[r2SCAN on HSE06 geometries] wurtzite aluminum nitride [P63mc], hydrogen–titanium complex (H_i–Ti_Al), charge -1, spin 1/2, about Cs symmetry, nucleus: Al with 4 N at 1.85 to 1.91 Å, 3.25 Å from the atom with the most spin, mean of 2 alike: ²⁷Al quadrupolar coupling constant = -3.28 MHz, net spin within the atom's Voronoi cell = 0.004 electrons
[DD-PBE0 on HSE06 geometries] sapphire (alumina), osmium substituting for aluminum (Os_Al), charge -2, spin 1/2, about C1 symmetry, nucleus: Al with 6 O at 1.79 to 2.15 Å, 2.59 Å from the atom with the most spin (remark: this charge is never the stable one): ²⁷Al quadrupolar coupling constant = -3.50 MHz, net spin within the atom's Voronoi cell = 0.021 electrons